Crystal	Case	Functional	Remark	Quadrupole coupling C_Q of ¹⁷O [MHz]	Field-gradient asymmetry η
low-density a-InGaZnO4 model with ρ = 5.53 g·cm⁻³	O atom (bonded to 2 Ga and 2 Zn; to 1 In, 2 Ga and 2 Zn without the defect; 3.87 Å from the defect) at an O vacancy (charge 0; the missing O was bonded to 3 In; nearest metals In at 1.8 Å, In at 2.3 Å, In at 2.3 Å, Ga at 3.6 Å and Zn at 3.6 Å)	DFT (r2SCAN)	such values missed their lab check; a learned potential made the glass	3.24	0.77